Computed values

With r²SCAN+rVV10 + transition-state theory with a kT/h prefactor, we obtain for a Si dangling bond (three Si back-bonds) near the interface of SiO2 on Si0.75Ge0.25(001) coherently strained to Si (0.8 Å into the Si0.75Ge0.25 from interface 2, total charge 0, reaction: Si-H + HF → Si-F + H2) (remark: one path at one site in one model; not checked against measurements) a log10 of the zero-point-corrected forward rate per second (at 125 °C) of -3.5, a log10 of the zero-point-corrected forward rate per second (at 400 °C) of 3.4, a log10 of the zero-point-corrected reverse rate per second (at 125 °C) of -9.1 and a log10 of the zero-point-corrected reverse rate per second (at 400 °C) of 0.1. With HSE06 + transition-state theory with a kT/h prefactor, we obtain for a near-interface dangling-bond defect on a Si atom bonded to three O atoms, in SiO2 on (001) silicon (model 3) (3.6 Å into the amorphous SiO2 from interface 2, total charge 0, reaction: Si-H + HF → Si-F + H2) (remark: one path at one site in one model; more than one step, with one saddle converged; not checked against measurements) a log10 of the zero-point-corrected forward rate per second (at 125 °C) of -7.3, a log10 of the zero-point-corrected forward rate per second (at 400 °C) of 1.2, a log10 of the zero-point-corrected reverse rate per second (at 125 °C) of -20.3 and a log10 of the zero-point-corrected reverse rate per second (at 400 °C) of -6.5.